First-principles data

1. MgO (magnesia), Hg on the Mg site, charge 0, atom: Mg with 6 O at 1.98 to 2.12 Å, 4.3 Å from the defect: DFT-r2SCAN Bader charge of Mg (ground state) 1.66 e, change in the Bader charge of Mg (from the perfect crystal) -0.01 e
2. magnesium in place of an zirconium atom in amorphous ZrB2, averaged over sites: DFT-r2SCAN (remark: a learned potential made the glass) Bader charge of Mg 1.63 e, Bader volume of Mg 5.5 Å³, magnetic moment of Mg 0 μB, distance from Mg to its nearest atom 2.41 Å
3. GaAs (gallium(III) arsenide), pair made of O on the As site and Mg on the Ga site, charge 0, atom: Mg with 1 O at 2.00 Å and 3 As at 2.60 to 2.64 Å, part of the defect: DFT-r2SCAN Bader charge of Mg (ground state) 1.59 e
4. monoclinic HfO2 (space group P21/c), Mg on Hf's site next to Nb on Hf's site, charge -1, atom: Mg with 7 O at 2.05 to 2.44 Å, part of the defect: DFT-r2SCAN Bader charge of Mg (ground state) 1.71 e